DFT results

crystal	space group	functional	remark	energy of formation [eV/atom]	measured
wurtzite zinc(II) oxide	P63mc, hexagonal	PBE	doubtful: it includes the strain energy of another functional's geometry	-1.4	formation enthalpy -348.28 kJ/mol (zincite, 298 K)